With r2SCAN meta-GGA, we obtain for Sc2TiO5 (Cmc21, #36) a shear modulus of 71 GPa and a Young's modulus of 188 GPa.